At the r²SCAN level, intermetallic Hf2Hg (space group I4/mmm) shows an absorption of a small sphere in water (400 to 700 nm) of 10 μm²/μm³ and an absorption of a small sphere in water (700 to 1350 nm) of 4.5 μm²/μm³.